{"formula": "α-quartz silica", "case": "F–F defect pair (FO–FO)", "xc": "HSE06", "metastable transition level above valence band (+2/+1) [eV]": 4.83, "metastable transition level below conduction band (+2/+1) [eV]": 2.95, "metastable transition level above valence band (+1/0) [eV]": 1.92, "metastable transition level below conduction band (+1/0) [eV]": 5.87, "metastable transition level above valence band (0/-1) [eV]": 7.70, "metastable transition level below conduction band (0/-1) [eV]": 0.08}
{"formula": "cubic yttrium oxide", "case": "vacancy–Si defect pair (VY–SiY)", "xc": "HSE06", "remark": "the host may rearrange around Si_Y–v_Y(+1); the host may rearrange around Si_Y–v_Y(0)", "metastable transition level above valence band (+1/0) [eV]": 1.84, "metastable transition level below conduction band (+1/0) [eV]": 3.82}
{"formula": "ordered Hf0.5Zr0.5O2", "sg": "#7", "case": "Y–Sr defect pair (YZr–SrHf), modeled as an ordered alloy", "xc": "HSE06", "metastable transition level above valence band (-1/-2) [eV]": 1.60, "metastable transition level below conduction band (-1/-2) [eV]": 3.98, "metastable transition level above valence band (-2/-3) [eV]": 1.13, "metastable transition level below conduction band (-2/-3) [eV]": 4.45}
{"formula": "zinc telluride", "case": "zinc divacancy (VZn–VZn)", "xc": "r2SCAN", "remark": "v_Zn–v_Zn can rearrange into a lower defect", "metastable transition level above valence band (-1/-2) [eV]": 0.36}